First-principles data

* cleavage of the Si–Si bond in the Si cluster model Si(OH)$_{3}$-SiH$_{3}$ by HF in water, associative pathway, 6 additional explicit waters, etchant concentration 1 mol/L: ωB97M-V/SMD//B3LYP-D4 (remark: this method missed its lab check) gas-phase electronic component of the free-energy barrier at 25 °C 23.8 kJ/mol, solvation contribution to the Gibbs free energy of activation (implicit solvent, 25 °C) -20.0 kJ/mol, ZPE part of the Gibbs barrier (25 °C) 12.1 kJ/mol, thermal enthalpy contribution to ΔG‡ at 25 °C -2.0 kJ/mol, entropic contribution (−TΔS‡) to the Gibbs free energy of activation at 25 °C 57.2 kJ/mol
* the aqueous cleavage of the Si-O bond of Si(CH3)3-OSi(OH)3 (a cluster model of a silylated oxide or low-k film) by HF with H3PO4, 3 further explicit waters, etchant at 1 mol/L, its parts already together, direct path with no adduct: ωB97M-V/SMD//B3LYP-D4 (remark: this method missed its lab check) gas-phase electronic component of the free-energy barrier at 25 °C 15.0 kJ/mol, solvation contribution to the Gibbs free energy of activation (implicit solvent, 25 °C) 15.3 kJ/mol, ZPE part of the Gibbs barrier (25 °C) 4.0 kJ/mol, thermal enthalpy contribution to ΔG‡ at 25 °C -0.3 kJ/mol, entropic contribution (−TΔS‡) to the Gibbs free energy of activation at 25 °C 57.4 kJ/mol
* splitting of the B–O bond of BF$_{2}$-OSi(OH)$_{3}$ (a molecular model of borosilicate glass) on reaction with H$_{3}$PO$_{4}$ in water, associative pathway, 3 additional explicit waters, etchant concentration 1 mol/L: ωB97M-V/SMD//B3LYP-D4 (remark: this method missed its lab check; rough, as its top isn't a saddle) gas-phase electronic component of the free-energy barrier at 25 °C 63.6 kJ/mol, solvation contribution to the Gibbs free energy of activation (implicit solvent, 25 °C) 18.7 kJ/mol, ZPE part of the Gibbs barrier (25 °C) -4.3 kJ/mol, thermal enthalpy contribution to ΔG‡ at 25 °C 1.4 kJ/mol, entropic contribution (−TΔS‡) to the Gibbs free energy of activation at 25 °C -4.5 kJ/mol
* aqueous cleavage of the Si-O bond of Si(OH)2-O in the ring Si(OH)2O(Si(OH)2O) (a cluster model of strained SiO2) by OH⁻, associative pathway, 3 additional explicit waters, etchant concentration 1 mol/L: ωB97M-V/SMD//B3LYP-D4 (remark: this method missed its lab check) gas-phase electronic component of the free-energy barrier at 25 °C 20.9 kJ/mol, solvation contribution to the Gibbs free energy of activation (implicit solvent, 25 °C) 34.0 kJ/mol, ZPE part of the Gibbs barrier (25 °C) -13.3 kJ/mol, thermal enthalpy contribution to ΔG‡ at 25 °C -2.9 kJ/mol, entropic contribution (−TΔS‡) to the Gibbs free energy of activation at 25 °C 5.6 kJ/mol
* the aqueous cleavage of the Ge-O bond of GeH2(SiH3)-OH (a cluster model of SiGe) by F⁻, 3 further explicit waters, etchant at 1 mol/L, associative path: ωB97M-V/SMD//B3LYP-D4 (remark: this method missed its lab check; rough, as its top isn't a saddle) gas-phase electronic component of the free-energy barrier at 25 °C -12.4 kJ/mol, solvation contribution to the Gibbs free energy of activation (implicit solvent, 25 °C) 43.7 kJ/mol, ZPE part of the Gibbs barrier (25 °C) 1.1 kJ/mol, thermal enthalpy contribution to ΔG‡ at 25 °C 0.0 kJ/mol, entropic contribution (−TΔS‡) to the Gibbs free energy of activation at 25 °C 51.7 kJ/mol
* aqueous Si-N acid hydrolysis of SiF$_{3}$-N(SiH$_{3}$)$_{2}$ (SiN cluster model) with H$_{3}$O⁺, associative pathway, 3 additional explicit waters, etchant concentration 1 mol/L: ωB97M-V/SMD//B3LYP-D4 (remark: this method missed its lab check; ωB97M-V's Si-N barriers are far below those from measured etch rates) gas-phase electronic component of the free-energy barrier at 25 °C 76.0 kJ/mol, solvation contribution to the Gibbs free energy of activation (implicit solvent, 25 °C) -78.2 kJ/mol, ZPE part of the Gibbs barrier (25 °C) 7.7 kJ/mol, thermal enthalpy contribution to ΔG‡ at 25 °C -8.5 kJ/mol, entropic contribution (−TΔS‡) to the Gibbs free energy of activation at 25 °C 73.8 kJ/mol
* the aqueous cleavage of the Si-H bond of Si(OSiH3)3-H (a cluster model of silicon's native oxide) by HO2⁻ (keeping its O-O bond), 3 further explicit waters, etchant at 1 mol/L, associative path: ωB97M-V/SMD//B3LYP-D4 (remark: this method missed its lab check) gas-phase electronic component of the free-energy barrier at 25 °C 74.4 kJ/mol, solvation contribution to the Gibbs free energy of activation (implicit solvent, 25 °C) -10.5 kJ/mol, ZPE part of the Gibbs barrier (25 °C) -13.1 kJ/mol, thermal enthalpy contribution to ΔG‡ at 25 °C -1.3 kJ/mol, entropic contribution (−TΔS‡) to the Gibbs free energy of activation at 25 °C 1.7 kJ/mol
* wet-etch reaction in which aqueous H$_{2}$F$_{3}$⁻ breaks the Si-Si bond of silicon modeled as a SiH$_{2}$(SiH$_{3}$)-SiH$_{3}$ cluster, associative pathway, 3 additional explicit waters, etchant concentration 1 mol/L: ωB97M-V/SMD//B3LYP-D4 (remark: this method missed its lab check) gas-phase electronic component of the free-energy barrier at 25 °C 25.9 kJ/mol, solvation contribution to the Gibbs free energy of activation (implicit solvent, 25 °C) 28.9 kJ/mol, ZPE part of the Gibbs barrier (25 °C) -4.6 kJ/mol, thermal enthalpy contribution to ΔG‡ at 25 °C 1.3 kJ/mol, entropic contribution (−TΔS‡) to the Gibbs free energy of activation at 25 °C 48.8 kJ/mol
* HBr attack on a Ge(OH)$_{3}$-OGe(OH)$_{3}$ cluster representing GeO$_{2}$ with Ge–O bond rupture in aqueous medium, 1 M pre-complexed etchant, +3 explicit H2O, associative route: ωB97M-V/SMD//B3LYP-D4 (remark: this method missed its lab check) gas-phase electronic component of the free-energy barrier at 25 °C -130.7 kJ/mol, solvation contribution to the Gibbs free energy of activation (implicit solvent, 25 °C) 94.2 kJ/mol, ZPE part of the Gibbs barrier (25 °C) 12.2 kJ/mol, thermal enthalpy contribution to ΔG‡ at 25 °C -1.3 kJ/mol, entropic contribution (−TΔS‡) to the Gibbs free energy of activation at 25 °C 61.2 kJ/mol
* HF attack on a ZrF$_{3}$-OZr(OH)$_{3}$ cluster representing ZrO$_{2}$ with Zr–O bond rupture in aqueous medium, 3 added explicit waters, c(etchant) = 1 mol/L, via initial addition of the new group to the metal: ωB97M-V/SMD//B3LYP-D4 (remark: this method missed its lab check; another path, with a much lower barrier, may be taken instead; the metal has fewer neighbors than in many solids, so may react far more easily than its film; the metal may hold too few waters; ωB97M-V's barriers on metals are below measured ones; forms with a further bridge, which can be much lower, were left out) gas-phase electronic component of the free-energy barrier at 25 °C 45.1 kJ/mol, solvation contribution to the Gibbs free energy of activation (implicit solvent, 25 °C) 13.2 kJ/mol, ZPE part of the Gibbs barrier (25 °C) -2.5 kJ/mol, thermal enthalpy contribution to ΔG‡ at 25 °C -1.6 kJ/mol, entropic contribution (−TΔS‡) to the Gibbs free energy of activation at 25 °C 2.7 kJ/mol
* aqueous-phase scission of the Si-C linkage by HF$_{2}$⁻ in the Si(OH)F$_{2}$-CH$_{3}$ cluster representing an organosilicate low-κ dielectric, associative pathway, 3 additional explicit waters, etchant concentration 1 mol/L: ωB97M-V/SMD//B3LYP-D4 (remark: this method missed its lab check; B3LYP-D4 and ωB97M-V disagree, so the saddle may be misplaced) gas-phase electronic component of the free-energy barrier at 25 °C 22.9 kJ/mol, solvation contribution to the Gibbs free energy of activation (implicit solvent, 25 °C) 36.0 kJ/mol, ZPE part of the Gibbs barrier (25 °C) 7.5 kJ/mol, thermal enthalpy contribution to ΔG‡ at 25 °C -1.9 kJ/mol, entropic contribution (−TΔS‡) to the Gibbs free energy of activation at 25 °C 57.6 kJ/mol
* HF$_{2}$⁻-mediated Si–Ge bond breaking with NH$_{4}$⁺ participation in the SiGe model compound SiH$_{2}$(GeH$_{3}$)-GeH$_{3}$ in water, 1 M pre-complexed etchant, +3 explicit H2O, associative route: ωB97M-V/SMD//B3LYP-D4 (remark: this method missed its lab check; rough, as its top isn't a saddle; ωB97M-V's barriers for Ge and SiGe are far above those from measured etch rates) gas-phase electronic component of the free-energy barrier at 25 °C 123.2 kJ/mol, solvation contribution to the Gibbs free energy of activation (implicit solvent, 25 °C) -83.0 kJ/mol, ZPE part of the Gibbs barrier (25 °C) -2.2 kJ/mol, thermal enthalpy contribution to ΔG‡ at 25 °C 2.1 kJ/mol, entropic contribution (−TΔS‡) to the Gibbs free energy of activation at 25 °C 45.7 kJ/mol
* the aqueous cleavage of the Si-Ge bond of Si(GeH3)(OH)2-GeH3 (a cluster model of SiGe) by water, 3 further explicit waters, in pure water, associative path: ωB97M-V/SMD//B3LYP-D4 (remark: this method missed its lab check; ωB97M-V's barriers for Ge and SiGe are far above those from measured etch rates) gas-phase electronic component of the free-energy barrier at 25 °C 35.5 kJ/mol, solvation contribution to the Gibbs free energy of activation (implicit solvent, 25 °C) -13.4 kJ/mol, ZPE part of the Gibbs barrier (25 °C) 7.1 kJ/mol, thermal enthalpy contribution to ΔG‡ at 25 °C -4.3 kJ/mol, entropic contribution (−TΔS‡) to the Gibbs free energy of activation at 25 °C 53.4 kJ/mol
* Si–N bond-breaking reaction between HF and Si(NH$_{2}$)$_{2}$-NH in the Si3N4 model ring Si(NH$_{2}$)$_{2}$NH(SiH$_{2}$NH) under aqueous conditions, associative pathway, 3 additional explicit waters, etchant concentration 1 mol/L: ωB97M-V/SMD//B3LYP-D4 (remark: this method missed its lab check; probably overstates the barrier, as another protonated group would leave first; ωB97M-V's Si-N barriers are far below those from measured etch rates) gas-phase electronic component of the free-energy barrier at 25 °C -50.4 kJ/mol, solvation contribution to the Gibbs free energy of activation (implicit solvent, 25 °C) 81.0 kJ/mol, ZPE part of the Gibbs barrier (25 °C) -12.3 kJ/mol, thermal enthalpy contribution to ΔG‡ at 25 °C -1.8 kJ/mol, entropic contribution (−TΔS‡) to the Gibbs free energy of activation at 25 °C 4.3 kJ/mol
* NH$_{3}$ attack on a Ti(OH)$_{3}$-OTi(OH)$_{3}$ cluster representing TiO$_{2}$ with Ti–O bond rupture in aqueous medium, 3 added explicit waters, c(etchant) = 1 mol/L, via initial addition of the new group to the metal: ωB97M-V/SMD//B3LYP-D4 (remark: this method missed its lab check; the metal has fewer neighbors than in many solids, so may react far more easily than its film; the metal may hold too few waters; ωB97M-V's barriers on metals are below measured ones; forms with a further bridge, which can be much lower, were left out) gas-phase electronic component of the free-energy barrier at 25 °C 61.1 kJ/mol, solvation contribution to the Gibbs free energy of activation (implicit solvent, 25 °C) -4.7 kJ/mol, ZPE part of the Gibbs barrier (25 °C) -7.3 kJ/mol, thermal enthalpy contribution to ΔG‡ at 25 °C -2.2 kJ/mol, entropic contribution (−TΔS‡) to the Gibbs free energy of activation at 25 °C 6.8 kJ/mol
* the aqueous cleavage of the Si-N bond of Si(NH2)2F-NHSiH3 (a cluster model of silicon nitride) by HO2⁻ (keeping its O-O bond), 3 further explicit waters, etchant at 1 mol/L, associative path: ωB97M-V/SMD//B3LYP-D4 (remark: this method missed its lab check; probably overstates the barrier, as another protonated group would leave first; ωB97M-V's Si-N barriers are far below those from measured etch rates) gas-phase electronic component of the free-energy barrier at 25 °C 13.1 kJ/mol, solvation contribution to the Gibbs free energy of activation (implicit solvent, 25 °C) 39.5 kJ/mol, ZPE part of the Gibbs barrier (25 °C) -7.5 kJ/mol, thermal enthalpy contribution to ΔG‡ at 25 °C -1.1 kJ/mol, entropic contribution (−TΔS‡) to the Gibbs free energy of activation at 25 °C 2.3 kJ/mol
* Si-H bond oxidation by H$_{2}$O$_{2}$ in water (SiGe cluster model SiH(GeH$_{3}$)F-H), 3 additional explicit water molecules, 1 M etchant, stepwise oxidation: ωB97M-V/SMD//B3LYP-D4 (remark: this method missed its lab check) gas-phase electronic component of the free-energy barrier at 25 °C 56.3 kJ/mol, solvation contribution to the Gibbs free energy of activation (implicit solvent, 25 °C) -1.8 kJ/mol, ZPE part of the Gibbs barrier (25 °C) 0.2 kJ/mol, thermal enthalpy contribution to ΔG‡ at 25 °C -0.3 kJ/mol, entropic contribution (−TΔS‡) to the Gibbs free energy of activation at 25 °C 49.8 kJ/mol
* HF attack on a SiH$_{2}$(GeH$_{3}$)-GeH$_{3}$ cluster representing SiGe with Si–Ge bond rupture in aqueous medium, associative pathway, 3 additional explicit waters, etchant concentration 1 mol/L: ωB97M-V/SMD//B3LYP-D4 (remark: this method missed its lab check; ωB97M-V's barriers for Ge and SiGe are far above those from measured etch rates) gas-phase electronic component of the free-energy barrier at 25 °C 126.8 kJ/mol, solvation contribution to the Gibbs free energy of activation (implicit solvent, 25 °C) -80.9 kJ/mol, ZPE part of the Gibbs barrier (25 °C) 1.4 kJ/mol, thermal enthalpy contribution to ΔG‡ at 25 °C 3.7 kJ/mol, entropic contribution (−TΔS‡) to the Gibbs free energy of activation at 25 °C 40.2 kJ/mol
* H$_{2}$SO$_{4}$-aided aqueous reaction of water with the SiO$_{2}$ model cluster Si(OH)$_{3}$-OSi(OH)$_{3}$ that breaks the Si–O bond, 1 M pre-complexed etchant, +3 explicit H2O, associative route: ωB97M-V/SMD//B3LYP-D4 (remark: this method missed its lab check) gas-phase electronic component of the free-energy barrier at 25 °C -46.7 kJ/mol, solvation contribution to the Gibbs free energy of activation (implicit solvent, 25 °C) 54.4 kJ/mol, ZPE part of the Gibbs barrier (25 °C) 3.9 kJ/mol, thermal enthalpy contribution to ΔG‡ at 25 °C -2.6 kJ/mol, entropic contribution (−TΔS‡) to the Gibbs free energy of activation at 25 °C 61.8 kJ/mol
* Si–Si bond oxidation in Si(OH)$_{3}$-SiH$_{3}$ (Si cluster model) by aqueous HO$_{2}$⁻, 3 additional explicit water molecules, 1 M etchant, stepwise oxidation: ωB97M-V/SMD//B3LYP-D4 (remark: this method missed its lab check) gas-phase electronic component of the free-energy barrier at 25 °C 5.8 kJ/mol, solvation contribution to the Gibbs free energy of activation (implicit solvent, 25 °C) 26.9 kJ/mol, ZPE part of the Gibbs barrier (25 °C) -4.0 kJ/mol, thermal enthalpy contribution to ΔG‡ at 25 °C -0.5 kJ/mol, entropic contribution (−TΔS‡) to the Gibbs free energy of activation at 25 °C 2.8 kJ/mol
* aqueous-phase reaction Si(SiH$_{3}$)(OH)$_{2}$-SiH$_{3}$ + HF in the presence of HCl (Si–Si cleavage, Si cluster model), 1 M pre-complexed etchant, +3 explicit H2O, associative route: ωB97M-V/SMD//B3LYP-D4 (remark: this method missed its lab check) gas-phase electronic component of the free-energy barrier at 25 °C 61.0 kJ/mol, solvation contribution to the Gibbs free energy of activation (implicit solvent, 25 °C) -49.4 kJ/mol, ZPE part of the Gibbs barrier (25 °C) 17.2 kJ/mol, thermal enthalpy contribution to ΔG‡ at 25 °C -1.8 kJ/mol, entropic contribution (−TΔS‡) to the Gibbs free energy of activation at 25 °C 57.7 kJ/mol
* acidic Y–O hydrolysis (cluster: Y(OH)F(H$_{2}$O)-OY(OH)$_{2}$(H$_{2}$O), model for: Y$_{2}$O$_{3}$, etchant: aq. H$_{3}$O⁺), extra explicit H2O: 3, etchant: 1 mol/L, reaction type: hydrolysis: ωB97M-V/SMD//B3LYP-D4 (remark: this method missed its lab check; the metal has fewer neighbors than in many solids, so may react far more easily than its film; the metal may hold too few waters; ωB97M-V's barriers on metals are below measured ones; forms with a further bridge, which can be much lower, were left out) gas-phase electronic component of the free-energy barrier at 25 °C 57.6 kJ/mol, solvation contribution to the Gibbs free energy of activation (implicit solvent, 25 °C) -26.6 kJ/mol, ZPE part of the Gibbs barrier (25 °C) 4.9 kJ/mol, thermal enthalpy contribution to ΔG‡ at 25 °C -5.7 kJ/mol, entropic contribution (−TΔS‡) to the Gibbs free energy of activation at 25 °C 13.7 kJ/mol
* the aqueous cleavage of the In-Sb bond of In(OH)2(H2O)-SbH2 (a cluster model of InSb) by acid hydrolysis with H3O⁺, 3 further explicit waters, etchant at 1 mol/L, hydrolysis: ωB97M-V/SMD//B3LYP-D4 (remark: this method missed its lab check; the metal has fewer neighbors than in many solids, so may react far more easily than its film; the metal may hold too few waters; ωB97M-V's barriers on metals are below measured ones) gas-phase electronic component of the free-energy barrier at 25 °C 189.8 kJ/mol, solvation contribution to the Gibbs free energy of activation (implicit solvent, 25 °C) -45.4 kJ/mol, ZPE part of the Gibbs barrier (25 °C) -20.4 kJ/mol, thermal enthalpy contribution to ΔG‡ at 25 °C -0.1 kJ/mol, entropic contribution (−TΔS‡) to the Gibbs free energy of activation at 25 °C 0.6 kJ/mol
* NH$_{3}$-aided aqueous reaction of water with the SiGe model cluster SiH$_{2}$(GeH$_{3}$)-GeH$_{3}$ that breaks the Si–Ge bond, adduct-free direct pathway, 1 M etchant, 3 added explicit waters: ωB97M-V/SMD//B3LYP-D4 (remark: this method missed its lab check; ωB97M-V's barriers for Ge and SiGe are far above those from measured etch rates) gas-phase electronic component of the free-energy barrier at 25 °C 31.4 kJ/mol, solvation contribution to the Gibbs free energy of activation (implicit solvent, 25 °C) 4.6 kJ/mol, ZPE part of the Gibbs barrier (25 °C) -6.9 kJ/mol, thermal enthalpy contribution to ΔG‡ at 25 °C 3.6 kJ/mol, entropic contribution (−TΔS‡) to the Gibbs free energy of activation at 25 °C 45.2 kJ/mol